First-principles data

formula	space group	system	theory	remark	result	expt.
SnSiO4	C2221	(110) surface, 15.4 Å film	HSE	-	ionisation energy 9.6 eV	-
rock-salt LaS	Fm-3m	(001) surface, 8.7 Å film	GGA-PBEsol	-	electronic density of states near the Fermi level (within about 0.2 eV) 0.377 states/eV per atom	-
WMoS2Te2	Cm	-	PBE+D3(BJ)	doubtful	effective mass of electrons 0.48 m₀	-
Zr3Ti3NiAl2	Amm2	-	SevenNet-0 (machine-learned potential)	-	modulus of rigidity (Hill average) 16.49 GPa; E<sub>Hill</sub> 46.83 GPa; largest normal-mode wavenumber at the simulation cell's Brillouin-zone center 275.1 cm-1	-
zincblende AlP(110) surface	-	9.7 Å thick film	GGA-PBEsol	-	ionisation energy 5.7 eV	-
NaNO2	Imm2	(100) surface, 8.9 Å film	r²SCAN	-	ionisation energy 5.7 eV	-
VMoNi<sub>4</sub>(100) surface	C2/m, no. 12	8.4 Å thick film	GGA-PBEsol	-	electronic density of states near the Fermi level (within about 0.2 eV) 1.002 states/eV per atom	-
Nb<sub>2</sub>CAl MAX phase	-	neutral aluminum vacancy (V<sub>Al</sub>), 32-site supercell, all Δμ = 0 relative to the elemental phases	r²SCAN+SOC	doubtful: it includes the strain energy of another functional's geometry	formation enthalpy 3.3 eV	-
ordered Zr<sub>0.5</sub>Hf<sub>1.5</sub>AlN	P3m1, no. 156	gallium dopant on an aluminum site (Ga<sub>Al</sub>) (next to 6 Al and 6 Hf), doped with 12.5% gallium	GGA-PBE	-	electronic density of states near the Fermi level (within about 0.4 eV) 0.338 states/eV per atom	-
ordered Sc<sub>0.6</sub>In<sub>0.2</sub>Al<sub>0.2</sub>N	Imm2, no. 44	-	HSE	-	calculated smallest valence-to-conduction band gap at the same k-point 2.197 eV	-
LiIr(11-20) surface	P-6m2, no. 187	4.0 Å thick film	LDA	-	surface energy σ 2.7 J m⁻²	-
ordered Ga<sub>0.2</sub>Al<sub>0.8</sub>As(100) surface	I-4, no. 82	9.0 Å thick film	r²SCAN	doubtful: it includes the strain energy of another functional's geometry	surface energy σ 1.4 J m⁻²	-
TiSiO4	P2/c	(001) surface, 6.7 Å film	SevenNet-0+D3(BJ) (machine-learned potential)	-	surface energy σ 1.4 J m⁻²	-
ordered Sc<sub>0.75</sub>Al<sub>0.25</sub>N(010) surface	C2/m, no. 12	6.2 Å thick film	r²SCAN	-	E<sub>vac</sub> − E<sub>CBM</sub> 2.2 eV	-
ordered CdS<sub>0.2</sub>Se<sub>0.4</sub>Te<sub>0.4</sub>	R3m, no. 160	-	PET-OMAD-S+D3(BJ) (machine-learned potential)	-	V/N 29 Å3/atom	-
zincblende GaP	F-43m, no. 216	-	LDA	-	modulus of rigidity (Hill average) 56.44 GPa; E<sub>Hill</sub> 140.1 GPa; single-crystal elastic constant C11 143.2 GPa; single-crystal elastic constant C12 63.65 GPa; single-crystal elastic constant C44 71.35 GPa; Voigt-Reuss-Hill Poisson ratio ν<sub>VRH</sub> 0.241	shear modulus = 56.5 GPa, Young's modulus = 140 GPa, C11 = 141.2 GPa (single crystal, 300 K), C12 = 62.5 GPa (cubic, single crystal), C44 = 71.43 GPa, Poisson's ratio = 0.31 (single crystal)